Calculated properties

With r2SCAN+rVV10 on r2SCAN geometries, we obtain for Ga_i in amorphous Si3N4 (charge +1, Fermi level at the gap centre, ⟨lowest-energy site⟩ averaged over the simulation cells) (remark: not checked against measurements; a learned potential made the glass; the guest binds to a flaw of the glass in some cells; the glass settled further in some cells) an insertion energy relative to bulk Ga of 0.89 eV and a solution energy relative to an isolated Ga atom of -2.14 eV. With RPBE//rev-vdW-DF2, we obtain for AlHCp adsorbed on Al/Sc-terminated Al3Sc(111) (remark: the same calculation in rev-vdW-DF2 missed its lab check) an energy of formation from Al(s), CH4(g) and H2(g) of 5.91 eV.